amorphous oxide of In and Ga in the atomic ratio 1:1, O atom (bonded to 1 In and 2 Ga at 1.86 to 2.15 Å) (the higher in coupling of 2 such), defect-free, quenched sample 6 by r2SCAN meta-GGA (remark: such values missed their lab check; a learned potential made the glass) => ¹⁷O quadrupolar coupling constant C_Q 5.27 MHz, electric-field-gradient (EFG) asymmetry η 0.82
non-crystalline In–Ga–Zn oxide with [In]:[Ga]:[Zn] = 2:1:3, O atom (bonded to 2 In and 2 Zn at 1.94 to 2.59 Å), defect-free, quenched sample 5 by r2SCAN meta-GGA (remark: such values missed their lab check; a learned potential made the glass) => ¹⁷O quadrupolar coupling constant C_Q -1.80 MHz, electric-field-gradient (EFG) asymmetry η 0.69
amorphous In-Zn oxide (In:Zn = 1:3), O atom (bonded to 1 In and 3 Zn; 2.74 Å from the defect) at an O vacancy holding one H (charge -1; as H on metal; the missing O was bonded to 1 In and 3 Zn; nearest metals In at 1.7 Å, Zn at 1.9 Å, Zn at 2.0 Å, Zn at 2.2 Å and Zn at 3.1 Å) by HSE06 on r²SCAN geometries (remark: such values missed their lab check; a learned potential made the glass; it may ionize in a larger cell; metals trap two of the electrons, and in HSE06 such forms are almost never as stable as charge +1) => ¹⁷O quadrupolar coupling constant C_Q -4.21 MHz
non-crystalline In–Ga–Zn oxide with [In]:[Ga]:[Zn] = 3:2:1, O atom (bonded to 2 In and 1 Ga at 1.85 to 2.19 Å), defect-free, quenched sample 5 by HSE06 on r²SCAN geometries (remark: such values missed their lab check; a learned potential made the glass) => ¹⁷O quadrupolar coupling constant C_Q 2.87 MHz